Within HSE06 hybrid DFT, the N_O defect near the interface of SiO2 with the polar faces of GaN (6.0 Å into the amorphous SiO2 from interface 2, the N face, (000-1), of GaN against SiO2, at a site bonded to 2 Si, Fermi level at the VBM of GaN, against N2 molecules and O2 molecules) (remark: one site in one model; not checked against measurements) is found to have a formation energy, charge state +1 of 4.74 eV, a formation energy, charge state 0 of 5.18 eV and a formation energy, charge state -1 of 8.03 eV.